First-principles data

| Crystal | Symmetry | Case | Theory | Remark | Result |
|---|---|---|---|---|---|
| Li2CaZrAs4 | P4mm | Mg substituting for Li, 12.5% Mg | optB88-vdW | - | density of states within about 0.4 eV of the Fermi level 0.248 states/eV per atom |
| Hf₂MnO₃ | #190 | - | DFT-LDA | - | density of states within about 0.4 eV of the Fermi level 0.343 states/eV per atom; largest spin moment on one atom 3.543 μB |
| In7As2Sb5 | C2/m | neutral In vacancy (site 1 of 4), 42-atom cell | optPBE-vdW | - | density of states within about 0.4 eV of the Fermi level 0.437 states/eV per atom |
| Ba₂La₆Te₃S₅ | #44 | - | DFT (PBEsol) | - | density of states within about 0.4 eV of the Fermi level 0.520 states/eV per atom; energy of mixing from BaLa3Te4 and BaLa3S4 in the Cmmm structure 110.8 meV/atom |
| Ti₃Ni | #123 | - | vdW-DF-cx | - | density of states within about 0.4 eV of the Fermi level 1.180 states/eV per atom |
| PbTe₃ | #129 | point defect Bi_Pb, substitution level 1/8 | HSE06 hybrid DFT | - | density of states within about 0.4 eV of the Fermi level 0.363 states/eV per atom |
| NbWV₂S₈ | #156 | point defect Ta_Nb, substitution level 1/4 | BEEF-vdW | - | density of states within about 0.4 eV of the Fermi level 0.385 states/eV per atom; spin polarisation near the Fermi level -23.64 %; net spin moment of the cell 7.293 μB; largest spin moment on one atom 0.889 μB |
| Ta2WMoN4 | P3m1 | As substituting for N (next to 6 Ta), 1 in 16 | SOGGA | - | density of states within about 0.4 eV of the Fermi level 0.311 states/eV per atom |
| NbIr | #51 | point defect Hf_Nb (site 1 of 2), substitution level 1/12 | r2SCAN meta-GGA | - | density of states within about 0.4 eV of the Fermi level 0.829 states/eV per atom |
| RhIn₅ | #51 | neutral point defect Va_In (site 1 of 4), 24-atom simulation cell | vdW-DF2 | - | density of states within about 0.4 eV of the Fermi level 0.455 states/eV per atom |
| CaLa₂Cu₄Si₄ | #71 | neutral point defect Cu_Si (3-fold site), 33-atom simulation cell | r²SCAN+SOC | - | density of states within about 0.4 eV of the Fermi level 0.434 states/eV per atom |
| Sc₂SbTe | #166 | neutral point defect Te_Sc, 28-atom simulation cell | HISS | - | density of states within about 0.4 eV of the Fermi level 0.290 states/eV per atom |
| Sr₂Pd₄Zn₅ | #69 | neutral point defect Va_Zn (site 2 of 3), 33-atom simulation cell | DFT (PBEsol) | - | density of states within about 0.4 eV of the Fermi level 0.327 states/eV per atom |
| ZrTiPd₂Cu₂In₂ | #115 | point defect Ge_In (14-fold site), substitution level 1/8 | DFT (PBEsol) | - | density of states within about 0.4 eV of the Fermi level 0.414 states/eV per atom |
| PdZn₂F₆ | #162 | - | r2SCAN meta-GGA | doubtful: a missing or small moment may come from starting with too little spin, or none | density of states within about 0.4 eV of the Fermi level 0.570 states/eV per atom |
| Zr₅Ge₃ | #193 | - | r2SCAN meta-GGA | - | density of states within about 0.4 eV of the Fermi level 0.492 states/eV per atom |
| D019 Fe3Ge | P63/mmc | Ni substituting for Ge, 1 in 6 | HSE06 hybrid DFT | - | density of states within about 0.4 eV of the Fermi level 0.346 states/eV per atom; spin polarisation near the Fermi level -39.61 %; net spin moment of the cell 54.38 μB; largest spin moment on one atom 3.144 μB |
| TiWMn₄ | #216 | point defect Mg_Ti, substitution level 1/4 | mBEEF | - | density of states within about 0.4 eV of the Fermi level 1.228 states/eV per atom |
| Mg₃Ge₂ | #127 | - | DFT (PBEsol) | - | density of states within about 0.4 eV of the Fermi level 0.298 states/eV per atom |
| Nb₂Pd₄InGa | #47 | point defect Zn_Pd, substitution level 1/16 | SOGGA | - | density of states within about 0.4 eV of the Fermi level 0.656 states/eV per atom |
| CaLa₂Bi₉ | #123 | neutral point defect Hᵢ, 24-atom simulation cell | r2SCAN meta-GGA | - | density of states within about 0.4 eV of the Fermi level 0.513 states/eV per atom |
| MoCoNi₂Si₅ | #119 | neutral point defect Ni_Co, 45-atom simulation cell | AM05 | - | density of states within about 0.4 eV of the Fermi level 0.459 states/eV per atom |
| Ba₄Ir₂AlGa | #6 | - | HSE12s | - | density of states within about 0.4 eV of the Fermi level 0.825 states/eV per atom; energy of mixing from Ba2IrAl and Ba2IrGa in the R3m structure -0.567 meV/atom |
| CoIrSi₄ | #123 | point defect Au_Ir, substitution level 1/4 | BLYP | - | density of states within about 0.4 eV of the Fermi level 0.275 states/eV per atom |
| Fe3GaSi2 | P6/mmm | - | HSE06 hybrid DFT | - | density of states within about 0.4 eV of the Fermi level 0.247 states/eV per atom; spin polarisation near the Fermi level -27.52 %; largest spin moment on one atom 2.430 μB |
| ScHfAg₄ | #123 | neutral point defect Ag_Sc, 24-atom simulation cell | DFT-LDA | - | density of states within about 0.4 eV of the Fermi level 0.514 states/eV per atom |
| hexagonal zirconium monoxide | - | point defect Li_Zr (3-fold site), substitution level 1/18 | DFT (PBEsol) | - | density of states within about 0.4 eV of the Fermi level 0.234 states/eV per atom |
| Hf2PdAl3 | P63/mmc | neutral Al-on-Hf antisite, 36-atom cell | HSE06 hybrid DFT | - | density of states within about 0.4 eV of the Fermi level 0.525 states/eV per atom |
| Al2NAs | P3m1 | Si substituting for N, 1 in 9 | DFT-LDA | - | density of states within about 0.4 eV of the Fermi level 0.126 states/eV per atom |
| Mg14GaSn | P-6m2 | neutral Mg vacancy (next to 1 Ga, 10 Mg and 1 Sn), 32-atom cell | r2SCAN meta-GGA | - | density of states within about 0.4 eV of the Fermi level 0.395 states/eV per atom |
| Pt₃Al | #127 | point defect Ag_Pt (site 2 of 3), substitution level 1/24 | DFT (PBEsol) | - | density of states within about 0.4 eV of the Fermi level 0.490 states/eV per atom |
| NbAu₆Ni | #123 | - | r2SCAN meta-GGA | - | density of states within about 0.4 eV of the Fermi level 1.157 states/eV per atom; largest spin moment on one atom 0.000 μB |